DFT results

Calculations on N2 Sr1 Ta1 (P6_3/mmc, no. 194) with anisotropic Eliashberg theory in PBEsol yield an anisotropic Eliashberg Tc of 9.3 K.